Simulation summary

crystal; symmetry; functional; magnetic moment [μ_B/atom]; expt.
AlCo2Ta; No. 123; LDA; 0.00; AlCo2Ta (L2_1, Fm-3m): saturation moment per atom = 0.375 μB